Computed values

According to optB88-vdW, Cu$_3$Sn (Pm$\bar{3}$m) (remark: without LO-TO splitting) has a highest zone-center phonon frequency of 186 cm⁻¹.

According to r2SCAN, MgZn3Zr4Rh4 (I4mm) has a density of states within about 0.4 eV of the Fermi level of 0.592 states/eV per atom.

At the HSE06 level, WMo5 (C2/m) shows a volume of 15.5 Å³ per atom.

According to r2SCAN, Al$_6$BAs$_7$ (R3m) has a volume of 21.7 Å³ per atom.

According to r2SCAN, CdPb$_3$Se$_4$ (Pm$\bar{3}$m) has a formation energy of -0.63 eV per atom.

According to r2SCAN, NiPdAg$_2$O$_4$ (P2/m) (biaxially strained by +2% in the (001) plane, cell otherwise fixed) (remark: without LO-TO splitting) has a highest zone-center phonon frequency of 608 cm⁻¹.

According to PBEsol, Na2AgTlBr3Cl3 (P1) has a volume of 26.8 Å³ per atom.

According to HSE06, ScInPbCl$_6$ (P312) (in the ScInPbBr$_6$ lattice) has a calculated smallest direct gap of 4.947 eV.

According to r2SCAN, Mg2HgZn2Se5 (R3m) (+1% uniaxial strain along [11-20]) (remark: without LO-TO splitting) has a highest zone-center phonon frequency of 324 cm⁻¹.

At the LDA level, Rb2HfCl2Br4 (C2/m) shows a calculated band gap of 3.05 eV.

At the PBEsol level, W$_3$Mo$_3$Al$_2$C$_4$ (P3m1) shows a lowest optical phonon at the zone centre (negative if imaginary) of 39.70 cm⁻¹.

At the r2SCAN level, Cd3Zn2STe4 (R3m) shows a volume of 30.4 Å³ per atom.

According to PET-OMAD-S+D3(BJ) (machine-learned potential), RbGaPH (P6$_3$mc) has a shear modulus (Hill average) of 27.31 GPa, a Young's modulus (Hill average) of 67.31 GPa, an elastic constant C11 of 87.45 GPa, an elastic constant C12 of 36.12 GPa, an elastic constant C13 of 21.93 GPa and an elastic constant C33 of 56.45 GPa.

At the AM05 level, MgIn$_2$Se$_2$Te$_2$ (C2) shows a formation energy of -0.57 eV per atom.

According to r2SCAN, Sc3Ru2Cu (P4/mmm) has a volume of 16.5 Å³ per atom.

According to PBEsol, Y$_2$HfTi$_3$Ir$_4$ (C222) (+1.6% [100] uniaxial strain) has a volume of 19.5 Å³ per atom.

At the PBEsol level, Rb$_2$SiP$_2$ (Ibam) shows a hole mass (harmonic mean over directions) of 0.798 m_e, a shear modulus (Hill average) of 11.70 GPa, a Young's modulus (Hill average) of 30.05 GPa, a Poisson's ratio (Hill average) of 0.284 and a longitudinal speed of sound in a polycrystal of 3.605 km/s.

According to HSE06, Y3AlGeO8 (Cm) has a calculated smallest direct gap of 4.561 eV.

At the TPSS level, NaCl-type ZnSe shows a density of states within about 0.2 eV of the Fermi level of 0.315 states/eV per atom and a mean Fermi velocity of 4.473 10⁵ m/s.

At the r2SCAN level, SrSnS$_2$ (Cm) shows a mean electron effective mass of 0.19 electron masses.

According to r2SCAN, ZnS (P3m1) (biaxially strained by -1.5% in the (10$\bar{1}$0) plane, cell otherwise fixed) has a lowest optical phonon at the zone centre (negative if imaginary) of 32.96 cm⁻¹.

According to rVV10, MgFePt$_2$ (P4/mmm) (biaxially strained by +1% in the (001) plane, cell otherwise fixed) has a net magnetic moment of 0.88 μB per atom.

At the HSE06 level, Y$_6$WO$_{12}$ (R$\bar{3}$) (under uniaxial strain of +2.4% in the [0001] direction, other dimensions fixed) shows a mean distance to the nearest neighbour of 2.095 Å, a shortest distance from W to its first shell of neighbours of 1.934 Å and a longest distance from W to its first shell of neighbours of 1.934 Å.

At the PBEsol level, V$_5$Si (Cmmm) shows a density of states within about 0.2 eV of the Fermi level of 0.959 states/eV per atom, a shear modulus (Hill average) of 63.10 GPa, a Young's modulus (Hill average) of 171.6 GPa, a Poisson's ratio (Hill average) of 0.359, a longitudinal speed of sound in a polycrystal of 6.849 km/s and a transverse speed of sound in a polycrystal of 3.208 km/s.